{"formula": "rhombohedral MgSO", "sg": "R3m", "case": "+1.6% biaxial strain in the (0001) plane, other dimensions held", "xc": "hybrid DFT (HSE06)", "calculated energy gap [eV]": 0.74}